formula, case, method, remark, Hf 4f7/2 binding energy shift relative to the substrate peak [eV], initial-state component of the Hf 4f7/2 binding energy shift with respect to the substrate line [eV], screening component of the substrate-referenced hafnium 4f7/2 binding-energy shift [eV]
bare (-111) surface of monoclinic HfO2, "surface Hf atom (bonded to 6 O, and to F of the adsorbate; 1.2 Å below the adsorbate-free surface's top heavy atom; one of 3 alike) beside reacted MoF6 (split into F5Mo (on Hf and O) and F (on Hf)), surface coverage 0.76 nm⁻²", r2SCAN ΔSCF on r2SCAN+rVV10 geometries, "its lab check passed, but had no case like this; other products may be lower; less sure for a transition metal in a compound", 0.06, -0.07, 0.13